Calculated properties

Compound & Symmetry & Case & Method & Remark & Result \\
\hline
PbVO3 & P4mm & N substituting for O (1-fold site), 4.17% N & TPSS & - & density of states within about 0.4 eV of the Fermi level 0.191 states/eV per atom; spin polarisation near the Fermi level 86.71 %; net spin moment of the cell 7.003 μB; largest spin moment on one atom 0.942 μB \\
TaW₂SnS₈ & Imm2, no. 44 & neutral F at an interstitial site (Fᵢ), 24-atom simulation cell & HSE06 & doubtful: the cells may differ in a second way, such as a distortion that only some of them made, so their differences needn't come from the stated change & density of states within about 0.4 eV of the Fermi level 0.054 states/eV per atom \\
SrMg2In9 & P4/mmm & neutral C interstitial, 24-atom cell & r2SCAN & - & density of states within about 0.4 eV of the Fermi level 0.390 states/eV per atom \\
ZrWO₄ & I4₁/amd, no. 141 & - & LDA & - & density of states within about 0.4 eV of the Fermi level 0.682 states/eV per atom \\
Zr2Ni12Si7 & P-3 & Cu substituting for Si (6-fold site), 1 in 14 & WC & doubtful: the average over energy may be far from the value at the Fermi level itself, and can even change the other way & density of states within about 0.4 eV of the Fermi level 0.566 states/eV per atom \\
MgY₂Rh₄P₃ & C222, no. 21 & - & TM & - & density of states within about 0.4 eV of the Fermi level 0.446 states/eV per atom \\
Ba₃MgAg₃ & P1̄, no. 2 & neutral Ba vacancy (V_Ba) (7-fold site), 28-atom simulation cell & HSE06 & - & density of states within about 0.4 eV of the Fermi level 0.582 states/eV per atom \\
Si₃C & P6̄m2, no. 187 & O substitutional on C (O_C), 1 out of 8 & GFN1-xTB (tight binding) & - & density of states within about 0.4 eV of the Fermi level 0.303 states/eV per atom \\
La2NiAu3Ge4 & P-4m2 & neutral Ge vacancy (site 2 of 3), 30-atom cell & r2SCAN & - & density of states within about 0.4 eV of the Fermi level 0.491 states/eV per atom \\
V₂AlC MAX phase & P6₃/mmc, no. 194 & Ag substitutional on Al (Ag_Al), 1 out of 8 & PBEsol & - & density of states within about 0.4 eV of the Fermi level 0.572 states/eV per atom \\
Pt₂CuAl & I4/mmm, no. 139 & - & r²SCAN+D3(BJ)+SOC & - & density of states within about 0.4 eV of the Fermi level 0.249 states/eV per atom \\
Cs₃KHf₄Te₈ & R3m, no. 160 & - & BEEF-vdW & - & density of states within about 0.4 eV of the Fermi level 0.526 states/eV per atom; energy of mixing from KHfTe2 and CsHfTe2 in the R3m structure 6.637 meV/atom \\
CaIn₅O₈ & F4̄3m, no. 216 & neutral O vacancy (V_O) (next to 1 Ca and 3 In), 56-atom simulation cell & r2SCAN & - & density of states within about 0.4 eV of the Fermi level 0.096 states/eV per atom \\
Sr2NbO4 & I4/mmm & In substituting for Nb, 1 in 5 & HSE06 & - & density of states within about 0.4 eV of the Fermi level 0.241 states/eV per atom \\
Cu2Sb-type MnAlGe & P4/nmm, no. 129 & vanadium substitutional on Mn, 1 out of 8 & r2SCAN & - & density of states within about 0.4 eV of the Fermi level 0.332 states/eV per atom; spin polarisation near the Fermi level 16.72 %; net spin moment of the cell 17.52 μB; largest spin moment on one atom 2.694 μB \\
La4As2SbBi & P2/m & Sr substituting for La (next to 3 As, 2 Bi and 1 Sb), 1 in 16 & r2SCAN & - & density of states within about 0.4 eV of the Fermi level 0.317 states/eV per atom \\
1T-TiSe₂ & - & C substitutional on Se (C_Se), 1 out of 18 & HSE06+D3(BJ) & - & density of states within about 0.4 eV of the Fermi level 0.196 states/eV per atom \\
WOBr₂I₂ & C2/m, no. 12 & S substitutional on Br (S_Br), S doping level: 25% & HSE06 & doubtful & density of states within about 0.4 eV of the Fermi level 0.402 states/eV per atom \\
Rh₂Cd₅ & Pbam, no. 55 & neutral Rh vacancy (V_Rh), 28-atom simulation cell & r2SCAN & - & density of states within about 0.4 eV of the Fermi level 0.397 states/eV per atom \\
MgZnLa2Sn2 & Immm & - & vdW-DF-C09 & - & density of states within about 0.4 eV of the Fermi level 0.522 states/eV per atom; energy of mixing from MgLaSn and ZnLaSn in the I4/mmm structure 0.388 meV/atom \\
ZrTi₂N₄ & Cmcm, no. 63 & Sb substitutional on Ti (Sb_Ti), Sb doping level: 12.5% & MS0 & - & density of states within about 0.4 eV of the Fermi level 0.071 states/eV per atom \\
Fe2PdNi5 & Pbam & - & EV93 & - & density of states within about 0.4 eV of the Fermi level 0.803 states/eV per atom; spin polarisation near the Fermi level -64.81 %; largest spin moment on one atom 3.026 μB \\
Ti4Ta3VN4 & I4mm & - & PBEsol & - & density of states within about 0.4 eV of the Fermi level 0.602 states/eV per atom \\
WPd₂ & Immm, no. 71 & neutral Pd vacancy (V_Pd), 27-atom simulation cell & PBEsol & - & density of states within about 0.4 eV of the Fermi level 0.584 states/eV per atom \\